First-principles data

| crystal | symmetry | functional | result |
|---|---|---|---|
| LiAc2MoO6 | P2_1/c, monoclinic | r2SCAN+U | 6d orbital population per Ac atom (occupied states) 1.0; occupied Ac 6d band centre relative to the VBM -4.21 eV; 5f orbital population per Ac atom (occupied states) 0.4; occupied Ac 5f band centre relative to the VBM -3.64 eV; 4d orbital population per Mo atom (occupied states) 3.4; occupied Mo 4d band centre relative to the VBM -5.04 eV |
| CuMnVO4 | Cmcm, orthorhombic | r2SCAN+U | 3d orbital population per Cu atom (occupied states) 9.7; occupied Cu 3d band centre relative to the VBM -1.06 eV; 3d orbital population per Mn atom (occupied states) 5.1; occupied Mn 3d band centre relative to the VBM -3.41 eV; 3d orbital population per V atom (occupied states) 3.0; occupied V 3d band centre relative to the VBM -5.26 eV |
| Ni2V3W(PO4)6 | P1, triclinic | r2SCAN+U | 3p orbital population per P atom (occupied states) 1.0; occupied P 3p band centre relative to the VBM -7.05 eV; 2p orbital population per O atom (occupied states) 5.0; occupied O 2p band centre relative to the VBM -4.90 eV |
| Cu2HfIn | P6_3/mmc, hexagonal | r²SCAN | 5p orbital population per In atom (occupied states) 2.7; DOS-weighted average of E − E_F over occupied In 5p states -3.19 eV |